Task: estimate the HSE06 result for zinc indium selenide (ZnIn₂Se₄) in P4̄2m, no. 111 (+2% (001) biaxial strain).
Answer: perpendicular strain ε⊥ along the (001) normal -2.260 %

Q: What does PBEsol give for Ti₄Cd₃ in P6/mmm, no. 191?
A: The speed of sound (shear waves, polycrystal) is 2.678 km s⁻¹ and the elastic-constant Debye temperature TD is 339.8 K.

Task: estimate the vdW-DF3-opt2 result for Cd₂Sn₂S₃Te in Amm2, no. 38.
Answer: ΔHf -0.37 eV atom⁻¹

Q: What does HSE06 give for ScZrN2 in P4/mmm (-1.5% uniaxial strain along [110])?
A: The density of states N(E) averaged over approximately EF ± 0.2 eV is 0.182 states/eV per atom, the average electron speed at the Fermi level is 10.58 10⁵ m/s, the ΔE vs. the undeformed cell is 4.042 meV per atom and the tension-positive uniaxial stress is -7.880 GPa.

Q: What does HSE06 give for Na₃In₃SeS₅ in P31m, no. 157 (under 2 GPa)?
A: The a-axis lattice constant is 6.556 Å, the lattice constant c is 6.731 Å, the D_calc is 4.326 g/cm^3, the mean distance to the closest neighbouring atom is 2.673 Å, the minimum distance from Na to its nearest neighbors is 2.825 Å and the maximum first-shell bond length around sodium is 2.913 Å.

Task: estimate the SCAN result for CuZnIn in F4̄3m, no. 216.
Answer: V/N 17.6 A^3/atom

Q: What does optB88-vdW give for GaRh₃ in I4/mmm, no. 139?
A: The ΔHf is -0.30 eV atom⁻¹.

Q: What does r2SCAN+D3(BJ) give for Ta₂NbPtS₈ in Pmm2, no. 25?
A: The lowest optical-branch frequency at the BZ center (negative for an imaginary mode) is 14.19 cm-1.

Task: estimate the PBEsol+D3 result for ordered AlTe₀.₅Se₀.₅ in R3m, no. 160.
Answer: bulk modulus B0 32 GPa

Q: What does PBEsol give for MgCdZn4S6 in Pmm2?
A: The static dielectric constant κ is 8.8.

Q: What does r2SCAN give for GaGe₂Sb in I4̄2d, no. 122?
A: The ΔHf is -0.01 eV atom⁻¹.

Task: estimate the r2SCAN result for ordered Sc₀.₅Ga₀.₅N in R3̄m, no. 166.
Answer: theoretical energy gap 1.85 eV